{"formula": "beta-Ga2O3", "sg": "C2/m", "case": "(100) surface, 6.1 Å film", "xc": "WC", "remark": "doubtful: it includes the strain energy of another functional's geometry", "surface energy [J/m²]": 0.73}
{"formula": "In4AlN2Sb3 (11-20) surface", "sg": "R3m", "case": "8.3 Å slab", "xc": "DFT-PBEsol", "remark": "doubtful: it includes the strain energy of another functional's geometry", "surface energy [J/m²]": 0.22}
{"formula": "YNiAl (10-10) surface", "sg": "P-62m", "case": "12.1 Å slab", "xc": "PET-OMat-S (machine-learned potential)", "surface energy [J/m²]": 1.39}
{"formula": "Mn2SiGe (100) surface", "sg": "P21", "case": "9.1 Å slab", "xc": "DFT-PBEsol", "surface energy [J/m²]": 1.90}
{"formula": "galena (PbS)", "case": "(001) surface, 9.0 Å slab", "xc": "WC", "surface energy [J/m²]": 0.35}
{"formula": "LiPd2Sb (110) surface", "sg": "Fm-3m", "case": "6.8 Å slab", "xc": "WC", "surface energy [J/m²]": 1.00}
{"formula": "brookite TiO2", "sg": "Pbca", "case": "(010) surface, 4.6 Å film", "xc": "DFT-PBEsol", "surface energy [J/m²]": 0.79, "experiment": "TiO2 (brookite, Pbca): mean surface energy = 1 J/m² (calorimetry)"}
{"formula": "Zn2SSe (11-20) surface", "sg": "R3m", "case": "5.8 Å slab", "xc": "DFT (LDA)", "remark": "doubtful: it includes the strain energy of another functional's geometry", "surface energy [J/m²]": 0.60}